DFT-r2SCAN run on skutterudite EuFe4P12 finished: mean energy of the filled phosphorus 3p states measured from the Fermi level = -4.01 eV